First-principles data

The (100) surface of Ag2GeSTe2 (space group Cmc21) (13.0 Å film) was studied in HSEsol, where its ionization potential equals 5.47 eV.

Within DFT-r2SCAN, the (100) surface of Mg2Pd (space group I4/mcm) (12.6 Å film) is found to have a mean distance to the nearest neighbour of 2.679 Å, a distance between the film's outermost nuclei of 11.33 Å and a shortest distance between two atoms of 2.647 Å.

Within DFT-r2SCAN, cubic rhenium trioxide (space group Pm-3m, No. 221) is found to have a density of states within about 0.4 eV of the Fermi level of 0.231 states/eV per atom.

The (010) surface of Rb2CdZn2S4 (space group C2/m) (3.9 Å film) was studied in PET-OMat-S+D3(BJ) (machine-learned potential), where its surface energy equals 0.46 J/m2.

Within DFT-r2SCAN, bismuth on the aluminum site in D03 Cu3Al (Bi doping level: 6.25%) is found to have a lattice constant a of 5.818 Å, a mean distance from the doped site to its 8 nearest neighbours of 2.656 Å and a change in volume per atom of 1.845 %.

Within optB88-vdW, orthorhombic LaY4P5 (space group Immm, No. 71) (remark: doubtful: it includes the strain energy of another functional's geometry) is found to have a formation energy of -1.74 eV/atom.

The neutral point defect V_Cs (site 1 of 2) in tetragonal Cs2BrClF2 (space group I4mm, No. 107) (30-atom cell) was studied in DFT-HSE06, where its net spin moment of the cell equals 1 μB.

The point defect S_Se (6-fold site) in tetragonal Sc6ZrSe8 (space group I4/mmm, No. 139) (1 in 16) was studied in DFT-r2SCAN, where its lattice constant a equals 7.651 Å, its lattice constant c equals 10.85 Å, its mean distance from the doped site to its 6 nearest neighbours equals 2.549 Å and its change in volume per atom equals -0.745 %.

Within DFT-r2SCAN, the (010) surface of CrNiP (space group Pnma) (3.5 Å film) (remark: not the ground state; doubtful) is found to have a surface energy of 1.88 J/m2.

The (0001) surface of hexagonal LaH3O3 (space group P63/m) (9.5 Å film) was studied in DFT-r2SCAN, where its ionization potential equals 5.67 eV.

Within PET-OMat-S (machine-learned potential), Sb substituting for Sn in SnGe11 (space group Cm) (1 in 4) is found to have a substitution energy of 0.16 eV.

monoclinic Co2Pt3Ni4 (space group C2/m, No. 12) was studied in DFT-PBEsol, where its formation energy equals -0.07 eV/atom.